Cs₂Sb₃As₃Te (space group P1̄) / r²SCAN+rVV10 / elongation ratio of the Wulff shape 1.14 / flatness of the Wulff construction 1.07 / proportion of the equilibrium particle surface occupied by the dominant facet type 16 % / weighted surface energy of the Wulff shape 0.20 J/m^2 / energy of formation of a 5 nm nanocrystal -0.280 eV per atom / sphericity of the Wulff shape 0.94
tungsten boride (W₄B₃) (space group C2/m), (111) face / r2SCAN / E_surf 2.50 J/m^2
magnesium thorium nitride (MgThN₂) (space group R3̄m) / r2SCAN / average volume per atom 14.8 Å^3/atom
BaMoO₂F₄ (space group P1) / r2SCAN / rigidity modulus 25 GPa / elastic modulus (E) 62 GPa